Computed values

L12 Cu3Pt | r2SCAN meta-GGA | a-axis length: 3.684 Å | density ρ: 12.81 g/cm^3 | mean distance to the closest neighbouring atom: 2.605 Å [measured: a = 3.717 Å (cubic)]